Simulation summary

Within one-shot HSE06 on r2SCAN+rVV10 orbitals and geometries, a free-standing (101)-oriented anatase TiO2 film (I41/amd, 4 cation layers thick) (2×1 supercell, 4 HF adsorbed on each surface per 39 Å² cell) (remark: not checked against measurements; these methods wrongly put other TiO2 phases below rutile) is found to have a ΔE vs. bulk rutile (P42/mnm) + free HF at 0 K of -381.3 meV per cation and a bulk transformation energy from rutile (P42/mnm) to the polymorph from which the slab was cut of -90.5 meV per cation.